HCN in Imm2
functional: HSE06
computed lowest direct bandgap: 8.52 eV

RbSH in P4/nmm
functional: r2SCAN+rVV10
computed lowest direct bandgap: 3.57 eV

GaB<sub>2</sub>P<sub>3</sub>O<sub>12</sub> in I-4
functional: r2SCAN
computed lowest direct bandgap: 6.42 eV

PtHfO<sub>4</sub> in Cmmm
functional: HSE06
computed lowest direct bandgap: 2.22 eV